Task: estimate the ωB97M-V//ωB97X-D3(BJ) result for the gas-phase dissociation AsCl2Br⁺ → AsCl2 + Br⁺ (remark: not checked against measurements).
Answer: dissociation energy at 0 K 4.06 eV

Task: estimate the ωB97M-V//ωB97X-D3(BJ) result for the gas-phase dissociation Ge(CH2Ph)Cl3⁺ → GeCl3 + CH2Ph⁺ (remark: not checked against measurements).
Answer: dissociation energy at 0 K 1.30 eV

Q: What does ωB97M-V//ωB97X-D3(BJ) give for the gas-phase dissociation VO(NH2)3⁺ → V(NH2)3⁺ + O (remark: not checked against measurements; unsure, as CCSD(T) disagrees)?
A: The dissociation energy at 0 K is 4.42 eV.

Q: What does ωB97M-V//ωB97X-D3(BJ) give for the gas-phase dissociation SnMe3(iPr)⁺ → SnMe3 + iPr⁺ (remark: not checked against measurements)?
A: The dissociation energy at 0 K is 2.10 eV.

Q: What does ωB97M-V//ωB97X-D3(BJ) give for the gas-phase dissociation Sn(O)Me⁺ (rearranged) → SnO + CH3⁺ (remark: not checked against measurements)?
A: The dissociation energy at 0 K is 5.10 eV.

Q: What does ωB97M-V//ωB97X-D3(BJ) give for the gas-phase dissociation Mo(MeCp)(CO)2⁺ → Mo(MeCp)(CO) + CO⁺ (remark: not checked against measurements; a ground state's spin is unsure)?
A: The dissociation energy at 0 K is 9.49 eV.

Q: What does ωB97M-V//ωB97X-D3(BJ) give for TeOBr⁻(g) → TeBr⁻(g) + O(g) (remark: not checked against measurements; a ground state's spin is unsure)?
A: The dissociation energy at 0 K is 3.35 eV.

Task: estimate the ωB97M-V//ωB97X-D3(BJ) result for the gas-phase dissociation Si2H5(NiPr2)⁻ → SiH3SiH2N(CH(CH3)2)CHCH3 + CH3⁻ (parent molecule: (diisopropylamino)disilane) (remark: not checked against measurements; the ion is at best metastable).
Answer: dissociation energy at 0 K 2.69 eV

Q: What does ωB97M-V//ωB97X-D3(BJ) give for AlCl(NH2)2⁻(g) → Al(NH2)2⁻(g) + Cl(g) (remark: not checked against measurements; the ion is at best metastable)?
A: The dissociation energy at 0 K is 4.11 eV.

Q: What does ωB97M-V//ωB97X-D3(BJ) give for the gas-phase dissociation NiMe⁺ → Ni + CH3⁺ (remark: not checked against measurements; the double hybrid and the other functionals disagree)?
A: The dissociation energy at 0 K is 4.27 eV.

Task: estimate the ωB97M-V//ωB97X-D3(BJ) result for the dissociation of gas-phase C5F10O⁺ into (CF3)2CFC(O)CF2⁺ and F (parent molecule: perfluoro(3-methyl-2-butanone)) (remark: not checked against measurements).
Answer: dissociation energy at 0 K 2.89 eV

Task: estimate the ωB97M-V//ωB97X-D3(BJ) result for SI2⁻(g) → SI⁻(g) + I(g) (remark: not checked against measurements).
Answer: dissociation energy at 0 K 1.16 eV

Task: estimate the ωB97M-V//ωB97X-D3(BJ) result for the gas-phase dissociation AgCp⁺ → Ag⁺ + Cp (remark: not checked against measurements).
Answer: dissociation energy at 0 K 1.75 eV

Q: What does ωB97M-V//ωB97X-D3(BJ) give for the gas-phase dissociation WO2(OMe)⁻ → WO2⁻ + OCH3 (remark: not checked against measurements)?
A: The dissociation energy at 0 K is 4.77 eV.

Q: What does ωB97M-V//ωB97X-D3(BJ) give for the gas-phase dissociation MoCl2Br3⁺ → MoCl2Br2 + Br⁺ (remark: not checked against measurements; a ground state's spin is unsure)?
A: The dissociation energy at 0 K is 3.45 eV.

Task: estimate the ωB97M-V//ωB97X-D3(BJ) result for OsOF3⁻(g) → OsF3⁻(g) + O(g) (remark: not checked against measurements).
Answer: dissociation energy at 0 K 6.01 eV